| Formula | Space group | System | Method | Result |
|---|---|---|---|---|
| O6PdSrTe | P312, no. 149 | - | r2SCAN+rVV10 | phonon thermal conductivity κph in the direction where it is highest, from the Boltzmann equation with r2SCAN at 300 K 12.31 W/mK |
| Pb4ZrTi3O12 | I4mm | - | r2SCAN | phonon thermal conductivity κph in the direction where it is highest, from the Boltzmann equation with r2SCAN at 300 K 2.37 W/mK |
| Mg5OS4 | I-4m2 | - | r2SCAN | phonon thermal conductivity κph in the direction where it is highest, from the Boltzmann equation with r2SCAN at 300 K 11.40 W/mK |
| SSe2Zn3 | Cc, no. 9 | - | r2SCAN | phonon thermal conductivity κph in the direction where it is highest, from the Boltzmann equation with r2SCAN at 300 K 15.77 W/mK |
| defect chalcopyrite zinc gallium telluride | - | temperature: 300 | r2SCAN | phonon thermal conductivity κph in the direction where it is highest, from the Boltzmann equation with r2SCAN at 300 K 6.22 W/mK; mean κ_lat at 300 K with no phonon–isotope scattering (r2SCAN phonon BTE) 5.77 W/mK; relative weight of four-phonon processes in the scattering of heat-conducting phonons at 300 K (r2SCAN Boltzmann transport) 8.0 %; mean free path above which phonons carry half of the heat at 300 K (Boltzmann transport, r²SCAN) 93.8 nm; a-axis lattice thermal conductivity at 300 K (r2SCAN, phonon BTE) 5.34 W/mK; r2SCAN lattice thermal conductivity κL in the b direction at 300 K from the phonon Boltzmann equation 5.34 W/mK |
| As2GaK2Na | Ibam, no. 72 | - | r2SCAN+rVV10 | phonon thermal conductivity κph in the direction where it is highest, from the Boltzmann equation with r2SCAN at 300 K 2.71 W/mK |
| zinc-blende magnesium telluride | - | temperature: 300 | r2SCAN | phonon thermal conductivity κph in the direction where it is highest, from the Boltzmann equation with r2SCAN at 300 K 18.07 W/mK; mean κ_lat at 300 K with no phonon–isotope scattering (r2SCAN phonon BTE) 19.16 W/mK; relative weight of four-phonon processes in the scattering of heat-conducting phonons at 300 K (r2SCAN Boltzmann transport) 18.9 %; mean free path above which phonons carry half of the heat at 300 K (Boltzmann transport, r²SCAN) 122.4 nm; a-axis lattice thermal conductivity at 300 K (r2SCAN, phonon BTE) 18.07 W/mK; r2SCAN lattice thermal conductivity κL in the b direction at 300 K from the phonon Boltzmann equation 18.07 W/mK |
| Cd4HgS5 | R3m, no. 160 | - | r2SCAN+rVV10 | phonon thermal conductivity κph in the direction where it is highest, from the Boltzmann equation with r2SCAN at 300 K 2.30 W/mK |
| MgSiO3 post-perovskite | Cmcm | - | r2SCAN | phonon thermal conductivity κph in the direction where it is highest, from the Boltzmann equation with r2SCAN at 300 K 25.45 W/mK; r2SCAN isotope effect P = (κ_pure − κ_nat)/κ_nat on the lattice thermal conductivity at 300 K 1.91 % |
| O6PbTi2 | Pbcn, no. 60 | temperature: 300 | r2SCAN | phonon thermal conductivity κph in the direction where it is highest, from the Boltzmann equation with r2SCAN at 300 K 4.49 W/mK; mean κ_lat at 300 K with no phonon–isotope scattering (r2SCAN phonon BTE) 4.01 W/mK; relative weight of four-phonon processes in the scattering of heat-conducting phonons at 300 K (r2SCAN Boltzmann transport) 5.2 %; mean free path above which phonons carry half of the heat at 300 K (Boltzmann transport, r²SCAN) 37.3 nm; a-axis lattice thermal conductivity at 300 K (r2SCAN, phonon BTE) 4.31 W/mK; r2SCAN lattice thermal conductivity κL in the b direction at 300 K from the phonon Boltzmann equation 3.06 W/mK |
| SrW2O6 | C2/m | - | r2SCAN | phonon thermal conductivity κph in the direction where it is highest, from the Boltzmann equation with r2SCAN at 300 K 7.58 W/mK |
| stetindite (cerium(IV) silicate) | - | - | r2SCAN | phonon thermal conductivity κph in the direction where it is highest, from the Boltzmann equation with r2SCAN at 300 K 13.01 W/mK |